SrCo$_{2}$O$_{4}$ (space group P2$_{1}$/m), temperature: 300; Boltzmann equation in PET-MAD, on a structure that the potential relaxed and DFT didn't; mean lattice thermal conductivity at 300 K by the Boltzmann equation in a learned potential 21.11 W/(m K); lattice thermal conductivity in its best direction at 300 K by the Boltzmann equation in a learned potential 27.82 W/(m K); lattice thermal conductivity in its worst direction at 300 K by the Boltzmann equation in a learned potential 9.75 W/(m K); ratio of the best direction's lattice thermal conductivity to the worst's at 300 K by the Boltzmann equation in a learned potential 2.85; mean lattice thermal conductivity with one isotope of each element at 300 K by the Boltzmann equation in a learned potential 21.19 W/(m K); mean width of the phonons, as a share of their frequency, at 300 K by the Boltzmann equation in a learned potential 0.7 %
K$_{2}$NaMg$_{3}$Sb$_{3}$ (space group P$\bar{6}$), temperature: 300; Boltzmann equation in PET-MAD, on a structure that the potential relaxed and DFT didn't; mean lattice thermal conductivity at 300 K by the Boltzmann equation in a learned potential 1.41 W/(m K); lattice thermal conductivity in its best direction at 300 K by the Boltzmann equation in a learned potential 2.32 W/(m K); lattice thermal conductivity in its worst direction at 300 K by the Boltzmann equation in a learned potential 0.96 W/(m K); ratio of the best direction's lattice thermal conductivity to the worst's at 300 K by the Boltzmann equation in a learned potential 2.42; mean lattice thermal conductivity with one isotope of each element at 300 K by the Boltzmann equation in a learned potential 1.42 W/(m K); mean width of the phonons, as a share of their frequency, at 300 K by the Boltzmann equation in a learned potential 2.0 %
CaCl2-type CaBr2 (space group Pnnm), temperature: 300; Boltzmann equation in PET-MAD, on a structure that the potential relaxed and DFT didn't; mean lattice thermal conductivity at 300 K by the Boltzmann equation in a learned potential 1.39 W/(m K); lattice thermal conductivity in its best direction at 300 K by the Boltzmann equation in a learned potential 1.52 W/(m K); lattice thermal conductivity in its worst direction at 300 K by the Boltzmann equation in a learned potential 1.23 W/(m K); ratio of the best direction's lattice thermal conductivity to the worst's at 300 K by the Boltzmann equation in a learned potential 1.24; mean lattice thermal conductivity with one isotope of each element at 300 K by the Boltzmann equation in a learned potential 1.40 W/(m K); mean width of the phonons, as a share of their frequency, at 300 K by the Boltzmann equation in a learned potential 3.5 %
Ba$_{2}$SrGeO (space group Pnma), temperature: 300; Boltzmann equation in PET-MAD, on a structure that the potential relaxed and DFT didn't; mean lattice thermal conductivity at 300 K by the Boltzmann equation in a learned potential 1.29 W/(m K); lattice thermal conductivity in its best direction at 300 K by the Boltzmann equation in a learned potential 1.45 W/(m K); lattice thermal conductivity in its worst direction at 300 K by the Boltzmann equation in a learned potential 1.15 W/(m K); ratio of the best direction's lattice thermal conductivity to the worst's at 300 K by the Boltzmann equation in a learned potential 1.26; mean lattice thermal conductivity with one isotope of each element at 300 K by the Boltzmann equation in a learned potential 1.30 W/(m K); mean width of the phonons, as a share of their frequency, at 300 K by the Boltzmann equation in a learned potential 4.9 %